According to r2SCAN, an O atom (bonded to 1 Ga and 3 Zn; 3.86 Å from the defect) at interstitial H (charge -1; as H on metal; nearest metals Zn at 1.8 Å, In at 1.9 Å, Zn at 2.7 Å, Ga at 2.7 Å and In at 2.8 Å) in low-density a-InGaZnO4 (ρ = 5.24 g/cm³) (remark: not checked against measurements; a learned potential made the glass; usually not the lowest form at this charge; includes a lasting rearrangement of the glass; without the cell's charged background, about 0.2 eV higher per unit of positive charge; with the core hole its sign may differ) has an O 1s XPS binding energy shift (initial-state approximation) referenced to the mean of all O sites in the defect-free film of -0.07 eV and an initial-state O 1s core-level binding energy shift relative to the same atom in the defect-free structure of -0.08 eV.